Simulation summary

DFT-r2SCAN gives B4 Fe7 Pd1 (Immm, #71) (close pair) a shortest distance between the two Pd atoms of 2.578 Å.